Computed values

Formula	Symmetry	Functional	Remark	Formation enthalpy [eV/atom]
V2ZrTiSi4	Pm	MS2	doubtful: it includes the strain energy of another functional's geometry	-0.47